DFT results

[PET-OMAD-S (machine-learned potential)] W2MoGa2 [P4/mbm]: E_form = 0.24 eV/atom
[hybrid DFT (HSE06)] As4SnS8 [F-43m], at 4.5 GPa: calculated minimum vertical band gap = 2.029 eV, 50th-percentile optical transition energy = 4.412 eV
[DD-r2SCANH] YCuS2 [Pnma]: calculated minimum vertical band gap = 3.046 eV
[BEEF-vdW] IrNiAg2Al6 [Amm2]: density of states within about 0.2 eV of the Fermi energy = 0.240 states/eV per atom
[DFT (r2SCAN)] Ti2SnN [P6_3/mmc], -2% biaxial strain parallel to (0001): volume per atom = 14.2 Å³ per atom
[DFT-PBEsol] CuAuIn [Imma]: volume per atom = 18.6 Å³ per atom
[hybrid DFT (HSE06)] RhCoAl2 [Fm-3m]: E_form = -0.89 eV/atom
[PBEsol+D3(BJ)] C6H12N2Te4 [P-1]: bulk elastic modulus = 22 GPa
[M06-2X] K5PdAgO2 [P4/mmm], +2% uniaxial strain along [001], other dimensions held (remark: doubtful): calculated minimum vertical band gap = 3.236 eV
[MACE-MPA-0 (machine-learned potential)] Ni8AuAgSn2 [P3m1] (remark: without LO-TO splitting): highest phonon wavenumber at q = 0 (without LO–TO splitting) = 209 cm^-1
[DFT-PBEsol] Fe3InCd2 [P4/mmm]: softest optical mode frequency at q = 0 (negative if unstable) = 70.95 cm^-1
[HSE06+D3(BJ)] VS2H [R3m], keeping the NbS2H lattice: single-crystal elastic constant C33 = 28.96 GPa, Voigt-Reuss-Hill Poisson ratio ν_VRH = 0.165
[MACE-MPA-0 (machine-learned potential)] Hf3Ta4TiSi4 [Amm2], -2% biaxial strain in the (001) plane: energy relative to the unstrained structure = 14.49 meV/atom, mean biaxial stress (tension positive) = -7.102 GPa
[BEEF-vdW] LuF3 [P63/mmc]: volume per atom = 11.8 Å³ per atom
[DFT (r2SCAN)] Ir2CoPdSi2 [P3m1], biaxially strained by -3% in the (0001) plane, cell otherwise fixed: net spin moment = 0.17 μ_B/atom
[r2SCAN-L] CsKMgPb [Ama2]: volume per atom = 44.4 Å³ per atom
[PET-OMat-S+D3(BJ) (machine-learned potential)] ordered SbGaS2.5Se0.5 [C2]: isotropic shear modulus μ (Hill approximation) = 15.87 GPa, polycrystalline Young's modulus (Hill) = 41.38 GPa, Voigt-Reuss-Hill Poisson ratio ν_VRH = 0.304, longitudinal wave velocity of the polycrystalline aggregate = 3.653 km/s, polycrystalline shear wave velocity = 1.938 km/s, Debye temperature (elastic) = 222.1 K
[DFT (LDA)] defect chalcopyrite CdAl2Se4 [I-4], +1.6% biaxial strain parallel to (001): average electron effective mass = 0.18 m_0
[DFT-PBEsol] ordered Cs1.5Rb0.5IrClBr5 [Pmm2]: volume per atom = 31.4 Å³ per atom
[DFT-PBEsol] Fe4PdAl2 [R-3m], at 2 GPa: cell parameter a = 4.025 Å, length of lattice vector c = 17.95 Å, density ρ = 7.591 g/cm³, average distance from each atom to its closest neighbor = 2.425 Å, mean Pd-site bond distance (CN = 8) = 2.530 Å
[DFT (r2SCAN)] Sr2RuMnO6 [P4/mcc] (remark: doubtful): net spin moment = 0.55 μ_B/atom
[PET-OMat-S (machine-learned potential)] BaBe2NiB2O6F2 [P-3]: volume per atom = 10.4 Å³ per atom
[DFT (r2SCAN)] PuH3 [P6_3/mmc]: maximum spin magnetic moment on a single atom = 4.136 μ_B
[DFT (LDA)] In5GaN3As3 [Cm]: E_form = -0.07 eV/atom